With PBEsol, we obtain for interstitial carbon impurity at the Σ5 (210)[001] symmetric tilt grain boundary of CsCl-type NiAl (0.73 nm² per solute atom) (remark: not checked against measurements) a segregation energy from an interstitial site in bulk NiAl (negative if bound) (most stable site) of -1.86 eV.

With r²SCAN, we obtain for the NiAl(110)/Ru(0001) coincidence interface containing interstitial oxygen (1 solute per 0.93 nm², 8:15 surface unit cell match, twist angle 30°, Ru strain -0.2% and -2.2%) (remark: not checked against measurements; an idealized interface, with no sites tried inside the Ru) a segregation energy from an interstitial site in bulk NiAl (negative if bound) (most stable site) of -0.72 eV.